Calculated properties

Si2 W1 [I4/mmm], C11b crystal, compressed along [110], cell otherwise free to relax by r²SCAN => stored elastic energy at 0.8% strain in compression 1.3 meV atom⁻¹, stored elastic energy at 2% strain in compression 8.5 meV atom⁻¹, stored elastic energy at 4% strain in compression 35.4 meV atom⁻¹, stored elastic energy at 6% strain in compression 83.1 meV atom⁻¹, stored elastic energy at 8% strain in compression 153.6 meV atom⁻¹, stored elastic energy at 10% strain in compression 248.7 meV atom⁻¹
AlN [P63mc], ordered alloy with Y on 1 of 2 Al sites, wurtzite structure, neutral AlYN2 cell of symmetry P3m1, Y fills whole (0001) planes, in shear on (10-10) along [-12-10], other stresses relaxed by r²SCAN => E_strain at shear strain γ = 1.4% 0.5 meV atom⁻¹, E_strain at shear strain γ = 3.5% 2.9 meV atom⁻¹, E_strain at shear strain γ = 7% 11.2 meV atom⁻¹, E_strain at shear strain γ = 10.5% 24.0 meV atom⁻¹, E_strain at shear strain γ = 12.2% 31.5 meV atom⁻¹, E_strain at shear strain γ = 14% 39.6 meV atom⁻¹
Al [Fm-3m], under uniaxial compression along [110], all other stress components relaxed by r²SCAN (remark: past the first instability in r2SCAN) => stored elastic energy at 14% strain in compression 220.5 meV atom⁻¹, stored elastic energy at 16% strain in compression 317.9 meV atom⁻¹, stored elastic energy at 18% strain in compression 443.4 meV atom⁻¹, stored elastic energy at 20% strain in compression 602.7 meV atom⁻¹, stored elastic energy at 22% strain in compression 802.4 meV atom⁻¹, stored elastic energy at 24% strain in compression 1050.3 meV atom⁻¹
Cu [Fm-3m], in shear on (001) along [110], other stresses relaxed by r²SCAN (remark: past the first instability in r2SCAN) => E_strain at shear strain γ = 17.5% 77.9 meV atom⁻¹, E_strain at shear strain γ = 21% 103.2 meV atom⁻¹, E_strain at shear strain γ = 24.5% 128.4 meV atom⁻¹, E_strain at shear strain γ = 28% 152.8 meV atom⁻¹
O2 Zr1 [P4₂/nmc], tetragonal structure, in tension along [001], other stresses relaxed by r²SCAN (remark: past the first instability in r2SCAN) => strain energy at 20% tensile strain 190.9 meV atom⁻¹, strain energy at 22.5% tensile strain 220.8 meV atom⁻¹
W [Im-3m], sheared along [-1-11] on (112), cell otherwise free to relax by r²SCAN => E_strain at shear strain γ = 19.2% 243.9 meV atom⁻¹, E_strain at shear strain γ = 21% 276.5 meV atom⁻¹
Si3N4 [P63/m], β-Si3N4-type structure, in shear on (10-10) along [-12-10], other stresses relaxed by r²SCAN => E_strain at shear strain γ = 21% 165.8 meV atom⁻¹, E_strain at shear strain γ = 24.5% 225.2 meV atom⁻¹, E_strain at shear strain γ = 26.2% 259.0 meV atom⁻¹, E_strain at shear strain γ = 26.7% 268.9 meV atom⁻¹
Ir [Fm-3m], sheared along [1-10] on (111), cell otherwise free to relax by r²SCAN (remark: past the first instability in r2SCAN) => E_strain at shear strain γ = 12.2% 130.9 meV atom⁻¹, E_strain at shear strain γ = 14% 165.1 meV atom⁻¹, E_strain at shear strain γ = 15.8% 199.6 meV atom⁻¹, E_strain at shear strain γ = 17.5% 233.0 meV atom⁻¹
Si [Fd-3m], under uniaxial compression along [100], all other stress components relaxed by r²SCAN => stored elastic energy at 12% strain in compression 108.9 meV atom⁻¹, stored elastic energy at 14% strain in compression 142.6 meV atom⁻¹, stored elastic energy at 16% strain in compression 178.5 meV atom⁻¹, stored elastic energy at 18% strain in compression 216.2 meV atom⁻¹, stored elastic energy at 20% strain in compression 254.8 meV atom⁻¹, stored elastic energy at 22% strain in compression 294.4 meV atom⁻¹
GaAs [F-43m], ordered alloy with C on 1 of 8 Ga sites, neutral Ga7CAs8 cell of symmetry F-43m, in shear on (111) along [11-2], other stresses relaxed by r²SCAN => E_strain at shear strain γ = 21% 83.5 meV atom⁻¹, E_strain at shear strain γ = 24.5% 108.0 meV atom⁻¹, E_strain at shear strain γ = 28% 133.7 meV atom⁻¹, E_strain at shear strain γ = 31.5% 159.6 meV atom⁻¹, E_strain at shear strain γ = 35% 185.1 meV atom⁻¹
C1 Si1 [P6₃mc], 4H phase, sheared along [2-1-10] on (0001), remaining stresses zero by r²SCAN => E_strain at shear strain γ = 21% 225.8 meV atom⁻¹, E_strain at shear strain γ = 24.5% 298.0 meV atom⁻¹, E_strain at shear strain γ = 28% 376.0 meV atom⁻¹, E_strain at shear strain γ = 31.5% 457.8 meV atom⁻¹, E_strain at shear strain γ = 33.2% 499.3 meV atom⁻¹, E_strain at shear strain γ = 34.1% 519.6 meV atom⁻¹
ZnO [P63mc], wurtzite structure, in shear on (10-11) along [-12-10], other stresses relaxed by r²SCAN => E_strain at shear strain γ = 31.5% 121.4 meV atom⁻¹